Calculations on WTl$_2$Br$_6$ in Fm$\bar{3}$m with DFT-r2SCAN yield a density of states within about 0.2 eV of the Fermi level of 1.124 states/eV per atom.

With DFT (LDA), we obtain for MAX-phase GaTa$_2$C (uniaxially strained by +2.25% along [1$\bar{1}$00]) a density of states within about 0.2 eV of the Fermi level of 0.407 states/eV per atom.

With DFT-PBEsol, we obtain for TiRe$_3$S$_4$Te$_4$ in R3m a formation energy of -0.56 eV per atom.

With DFT-PBEsol, we obtain for TlPd$_2$Pt in P4/mmm (-0.8% (001) biaxial strain) a density of states within about 0.2 eV of the Fermi level of 0.918 states/eV per atom, a mean Fermi velocity of 3.263 10⁵ m/s, an energy relative to the unstrained cell of 1.035 meV/atom and a mean in-plane stress, positive in tension of -0.975 GPa.

Calculations on C$_{16}$H$_{11}$N$_3$ in P$\bar{1}$ (at 2 GPa) with r2SCAN+D3(BJ) yield a computed smallest direct gap of 1.759 eV.

When unstrained Na2CO3 (phase not stated) is measured, the refractive index is 1.535 (single listed value). Calculations on Na2CO3 in P63/mmc (-0.5% biaxial strain in the (0001) plane) with G0W0+BSE yield a binding energy of the lowest direct exciton of 1.899 eV and a refractive index at 589 nm with excitons of 1.562.

With DFT-r2SCAN, we obtain for half-Heusler NbIrGe in F-43m an elastic constant C44 of 101.5 GPa, a Poisson's ratio (Hill average) of 0.320, a longitudinal speed of sound in a polycrystal of 5.353 km/s, a transverse speed of sound in a polycrystal of 2.753 km/s and an elastic Debye temperature of 351.1 K.

With DFT-PBEsol, we obtain for NiPdGe$_2$ in P2$_1$/m (at 12 GPa) a density of states within about 0.2 eV of the Fermi level of 0.299 states/eV per atom.